Computed values

compound; case; method; remark; Ē(Bi p, CB) − E_VBM [eV]; bottom of the Bi p level in the conduction band (above the valence band edge) [eV]; top of the Bi-p-derived conduction-band states above the valence band maximum [eV]; occupation of the Bi p level in the conduction band [%]; share on Bi of the Bi p level in the conduction band [%]
hexagonal ZnO (P63mc) with Bi substituting for 2.78% of the Zn atoms (1.2×10²¹ cm⁻³); periodic neutral impurities, r2SCAN lattice of the undoped host, spin-orbit coupling neglected; HSE06 on r²SCAN geometries; not checked against measurements; 4.85; 4.84; 4.86; 0.0; 35